Calculated properties

LAK gives Y8Si3Ge5O28 (space group P1) (remark: doubtful: it includes the strain energy of another functional's geometry) an energy of mixing ΔE_mix (reference states: Y2Ge2O7 and Y2Si2O7, both in space group P43212) of 2.250 meV/atom.